Simulation summary

CN in F-43m, No. 216; vdW-DF-cx (remark: doubtful: it includes the strain energy of another functional's geometry); total energy with respect to the Pnnm structure 1893 meV/atom
PdSe2 in Fd-3m, No. 227; r²SCAN (remark: doubtful: it includes the strain energy of another functional's geometry); total energy with respect to the Pnnm structure -16.00 meV/atom